First-principles data

Compound, Space group, Theory, Result
Li₃Ag₂NpS₆, "C2/m, #12", r2SCAN, "electrons per atom (filled shells, Ag 4d) 9.7; band centre from the Fermi level (filled shells, Ag 4d) -3.94 eV; electrons per atom (filled shells, Np 6d) 2.7; electrons per atom (filled shells, Np 5f) 4.0; band centre from the Fermi level (filled shells, Np 5f) -1.67 eV; electrons per atom (filled shells, S 3p) 4.7"
Ca₂RhTaO₆, "P2₁/c, #14", r2SCAN, "electrons per atom (filled shells, Rh 4d) 7.3; band centre from the valence band top (filled shells, Rh 4d) -2.38 eV; electrons per atom (filled shells, Ta 5d) 2.4; band centre from the valence band top (filled shells, Ta 5d) -5.07 eV; electrons per atom (filled shells, O 2p) 5.1; band centre from the valence band top (filled shells, O 2p) -3.74 eV"
Cs₅As₂Br₂, "Cmce, #64", r2SCAN+rVV10, "electrons per atom (filled shells, Cs 5p) 6.0; band centre from the valence band top (filled shells, Cs 5p) -9.94 eV; electrons per atom (filled shells, As 4s) 1.8; band centre from the valence band top (filled shells, As 4s) -9.81 eV; electrons per atom (filled shells, As 4p) 4.2; band centre from the valence band top (filled shells, As 4p) -1.61 eV"
TlPuO4, P21/c, r2SCAN+U, "electrons per atom (filled shells, Tl 6s) 1.8; band centre from the valence band top (filled shells, Tl 6s) -2.38 eV; electrons per atom (filled shells, Tl 6p) 0.4; band centre from the valence band top (filled shells, Tl 6p) -3.01 eV; electrons per atom (filled shells, Pu 6d) 1.7; band centre from the valence band top (filled shells, Pu 6d) -3.44 eV"
C₂₄H₂₄Cl₂CuN₈O₁₀, "P1̄, #2", r2SCAN+rVV10, "electrons per atom (filled shells, Cu 3d) 9.3; band centre from the valence band top (filled shells, Cu 3d) -1.99 eV; electrons per atom (filled shells, C 2p) 2.7; band centre from the valence band top (filled shells, C 2p) -5.22 eV; electrons per atom (filled shells, O 2p) 4.7; band centre from the valence band top (filled shells, O 2p) -3.59 eV"
Cs₅As₂At, "I4/mcm, #140", r2SCAN+rVV10, "electrons per atom (filled shells, Cs 5p) 6.0; band centre from the valence band top (filled shells, Cs 5p) -10.29 eV; electrons per atom (filled shells, As 4s) 1.8; band centre from the valence band top (filled shells, As 4s) -9.39 eV; electrons per atom (filled shells, As 4p) 4.4; band centre from the valence band top (filled shells, As 4p) -1.23 eV"
Y₂Pd₃Zn₅, "C2/c, #15", r2SCAN, "electrons per atom (filled shells, Y 4d) 2.4; band centre from the Fermi level (filled shells, Y 4d) -2.23 eV; electrons per atom (filled shells, Pd 4d) 9.5; band centre from the Fermi level (filled shells, Pd 4d) -3.35 eV; electrons per atom (filled shells, Zn 3d) 10; band centre from the Fermi level (filled shells, Zn 3d) -7.34 eV"
LaScAl6, P-6m2, r2SCAN, "electrons per atom (filled shells, La 5d) 2.8; band centre from the Fermi level (filled shells, La 5d) -2.20 eV; electrons per atom (filled shells, La 4f) 0.1; band centre from the Fermi level (filled shells, La 4f) -1.34 eV; electrons per atom (filled shells, Sc 3d) 1.9; band centre from the Fermi level (filled shells, Sc 3d) -1.59 eV"
Fe4ZnGe, C2/m, r2SCAN, "electrons per atom (filled shells, Fe 3d) 6.8; band centre from the Fermi level (filled shells, Fe 3d) -2.56 eV; electrons per atom (filled shells, Zn 3d) 9.9; band centre from the Fermi level (filled shells, Zn 3d) -7.78 eV; electrons per atom (filled shells, Ge 4s) 1.5; band centre from the Fermi level (filled shells, Ge 4s) -9.95 eV"
CsNaTcF6, P-31c, r2SCAN, "electrons per atom (filled shells, Cs 5p) 6.0; band centre from the valence band top (filled shells, Cs 5p) -6.42 eV; electrons per atom (filled shells, Tc 4d) 4.5; band centre from the valence band top (filled shells, Tc 4d) -3.19 eV; electrons per atom (filled shells, F 2p) 5.6; band centre from the valence band top (filled shells, F 2p) -3.95 eV"
Co₁₀Ge₃O₁₆, "R3̄m, #166", r2SCAN+U, "electrons per atom (filled shells, Co 3d) 7.2; band centre from the valence band top (filled shells, Co 3d) -2.74 eV; electrons per atom (filled shells, Ge 4s) 0.6; band centre from the valence band top (filled shells, Ge 4s) -8.25 eV; electrons per atom (filled shells, Ge 4p) 0.9; band centre from the valence band top (filled shells, Ge 4p) -5.41 eV"
LiBa₂CoH₆, "P3̄m1, #164", r2SCAN, "electrons per atom (filled shells, Ba 5p) 6.0; band centre from the valence band top (filled shells, Ba 5p) -14.31 eV; electrons per atom (filled shells, Co 3d) 8.0; band centre from the valence band top (filled shells, Co 3d) -1.97 eV; electrons per atom (filled shells, H 1s) 1.5; band centre from the valence band top (filled shells, H 1s) -4.66 eV"